Computed values

- Ni2B (space group I4/mcm): r2SCAN meta-GGA magnetic moment 0.0 μB/atom
- Sr2DyTaO6 (space group P21/c): r2SCAN+rVV10 (remark: 4f moments left out) magnetic moment 0.0 μB/atom